Computed values

Within DFT-r2SCAN, a Ga atom (with a share of the trapped electrons; neighbours O at 1.81, 1.88 and 1.89 Å; nearest metal Zn at 2.70 Å; 3.35 Å from the defect) at interstitial H (charge -1; as a hydroxyl; nearest metals Zn at 2.2 Å, Zn at 2.4 Å, Zn at 2.5 Å, In at 3.0 Å and In at 3.1 Å) in amorphous In-Ga-Zn oxide (In:Ga:Zn = 3:2:1) (remark: not checked against measurements; a learned potential made the glass; the structure isn't a minimum in HSE06; it may ionize in a larger cell; metals trap two of the electrons, and in HSE06 such forms are almost never as stable as charge +1; without the cell's charged background, about 0.2 eV higher per unit of positive charge; with the core hole its sign may differ) is found to have an initial-state Ga 1s binding energy relative to the average for gallium in the defect-free film of 0.14 eV and a Ga 1s binding energy shift without final-state effects, relative to the same atom in the absence of the defect of 0.67 eV.

A Ga atom (bonded to 4 O; 3.68 Å from the defect) at interstitial H (charge -1; as H on metal; nearest metals Ga at 1.5 Å, Ga at 2.2 Å, Ga at 2.7 Å, Ga at 2.8 Å and Ga at 2.9 Å) in a-Ga2O3 was studied in DFT-r2SCAN (remark: not checked against measurements; a learned potential made the glass; usually not the lowest form at this charge; without the cell's charged background, about 0.2 eV higher per unit of positive charge; with the core hole its sign may differ), where its initial-state Ga 1s binding energy relative to the average for gallium in the defect-free film equals 0.16 eV and its Ga 1s binding energy shift without final-state effects, relative to the same atom in the absence of the defect equals 0.07 eV.